First-principles data

Q: What does rev-vdW-DF2 give for Ru(CO)5* dissociation to Ru(CO)4* + CO* on CO-precovered Ru(0001) (7.5 CO nm⁻²) (surface cell area 1.59 nm²) (remark: this method missed its lab check on clean surfaces' barriers; the saddle has no imaginary mode on a rigid slab)?
A: The apparent activation barrier, referenced to the gas-phase reactant is -3.28 eV and the transition-state destabilization relative to the clean surface, both energies referenced to the gas (positive = less stable) is 1.23 eV.

Task: estimate the RPBE//rev-vdW-DF2 result for the reaction chd* → cyclo[CH2CHCHCHCHCH]* + H* on Ir(111) precovered with 2.5 Me-amd per nm² (1.61 nm² cell, Me-amd: N,N'-dimethylacetamidinate, chd: 1,3-cyclohexadiene) (remark: any barrier to entering the layer is left out).
Answer: apparent activation barrier, referenced to the gas-phase reactant 1.90 eV

Task: estimate the rev-vdW-DF2 result for CH3CH(CH3)OH* dissociation to CH3CH(CH2)OH* + H* on Br/Mo(110) with 5.3 Br atoms/nm² (surface cell area 1.12 nm²) (remark: this method missed its lab check on clean surfaces' barriers; any barrier to entering the layer is left out).
Answer: apparent activation barrier, referenced to the gas-phase reactant 0.13 eV